{"formula": "the gas-phase dissociation BCl(AsH3) → B(AsH3) + Cl", "xc": "CCSD(T)//ωB97X-D3(BJ)", "remark": "not checked against measurements; the neutral has a lower form", "bond dissociation energy at 0 K [eV]": 5.03}
{"formula": "α-CaF2", "case": "silicon on the fluorine site", "xc": "DD-RSH-CAM", "spectral width of the emission at T = 300 K (h⁺ capture, initial q = +2) [eV]": 1.03}
{"formula": "hydroxylated (0001) surface of α-Al2O3 with a bridging OH density of 15.3 nm⁻²", "case": "O atom (in C2H6AlO3; bonded to O and Al; accepting an H bond from O) of the adsorbed product of the step O-AlMe2* + O3 → O-AlMe(OOOMe)* (earlier: AlMe3 monomer binds at O-H and loses Me as CH4), θ = 0.73 nm⁻²", "xc": "r2SCAN ΔSCF on r2SCAN+rVV10 geometries", "remark": "not checked against measurements; the product may have lower forms", "O 1s binding energy minus that of O bonded to O in gaseous O3 [eV]": -5.83, "initial-state contribution to the O 1s core-level shift relative to O bonded to O in gas-phase O3 [eV]": -4.02, "final-state contribution to the O 1s core-level shift relative to O bonded to O in gas-phase O3 [eV]": -1.81}
{"formula": "TiB2", "sg": "P6/mmm", "case": "interstitial O, most stable site, O next to 1 B, O taken from O2 gas", "xc": "RPBE on rescaled r2SCAN geometries", "remark": "not checked against measurements", "energy of solution ΔE_sol (ZPE not included) [eV]": 2.79, "E_sol incl. r2SCAN ZPE [eV]": 2.87}